Calculated properties

compound	symmetry	functional	remark	result
monoclinic AuTlBr$_{4}$	C2/m, no. 12	LDA	doubtful	directionally averaged hole effective mass (harmonic mean) 1.174 mₑ
SrGaAlSe4	P4/nbm	r2SCAN	-	E$_{f}$ -1.35 eV/atom